Computed values

Formula; Space group; Theory; Calculated VBM–CBM gap [eV]
trigonal Ge₂SnTa₃; #156; HSE12; 0.00